1. L12 TaCo3 (space group Pm-3m, cubic), W_Ta, 25% W doping: r2SCAN+SOC electronic density of states near the Fermi level (within about 0.4 eV) 0.778 states/eV per atom
2. NpB6 (space group P4/mmm, tetragonal), v_Np^{0}, 28-atom supercell: BLYP (remark: doubtful: the moment doesn't fit the electron count, so bands are partly filled on this k-mesh) net magnetic moment of the simulation cell (spin only) 4.332 μB, largest local magnetic moment (spin contribution) 3.721 μB
3. Zr4Co7Ge6 (space group Im-3m, cubic): HSE electronic density of states near the Fermi level (within about 0.4 eV) 0.453 states/eV per atom
4. monazite-type CaSeO4, Li_i^{0}, 24-atom supercell: B3LYP (remark: doubtful) calculated largest spacing between adjacent energy levels near the Fermi level 2.627 eV
5. CsKPdH4(1 0 0) surface (space group I-4m2, tetragonal), t_film = 6.1 Å: HISS+SOC calculated band-gap energy 4.48 eV
6. HfZr2MoN4 (space group P3m1, trigonal), C_N (next to 3 Hf and 3 Mo), substitution level 1/16: GGA-PBEsol electronic density of states near the Fermi level (within about 0.4 eV) 0.489 states/eV per atom
7. Cu2HgSnSeTe3 (space group Cm, monoclinic): r²SCAN electronic density of states near the Fermi level (within about 0.4 eV) 0.125 states/eV per atom
8. Hf3Ge2 (space group P4/mbm, tetragonal), Rh_Ge, substitution level 1/12: r²SCAN substitutional energy 0.79 eV
9. Fe7Pt3Ni2 (space group P2/m, monoclinic), W_Fe (site 4 of 5), substitution level 1/14: LDA electronic density of states near the Fermi level (within about 0.4 eV) 1.014 states/eV per atom, near-E_F spin polarization -30.60 %, net magnetic moment of the simulation cell (spin only) 36.25 μB, largest local magnetic moment (spin contribution) 2.697 μB
10. MnFe5CoNi5 (space group P4mm, tetragonal): SevenNet-0 (machine-learned potential) C44 90.00 GPa, Poisson's ratio (Voigt–Reuss–Hill average) 0.336
11. Zr2Nb2Pd (space group I4/mmm, tetragonal), v_Zr^{0}, 25 atoms per supercell, pure elements as reference: r²SCAN defect formation enthalpy ΔH_f 3.00 eV
12. NbSe2 (space group P63/mmc, hexagonal), P_Se (site 2 of 2), substitution level 1/32: r2SCAN+D3(BJ)-ATM+SOC (remark: doubtful: the cells may differ in a second way, such as a distortion that only some of them made, so their differences needn't come from the stated change) electronic density of states near the Fermi level (within about 0.4 eV) 0.580 states/eV per atom
13. NbWMn4 (space group F-43m), Zr substituting for W, 1 in 4: PBEsol+DMFT largest screened d-shell local moment in the paramagnetic phase 0.583 μB, instantaneous d-shell moment (maximum over sites) 2.081 μB
14. Tl2CSe3 (space group C2/c, monoclinic): r²SCAN average distance from Se to the nearest atom 1.863 Å
15. KAs2(1 1 0) surface (space group C2/m, monoclinic), t_film = 13.7 Å: TM EA 3.17 eV
16. Pt2Bi3Te (space group P-3, trigonal), Br_Te, substitution level 1/6: GGA-PBEsol electronic density of states near the Fermi level (within about 0.4 eV) 0.454 states/eV per atom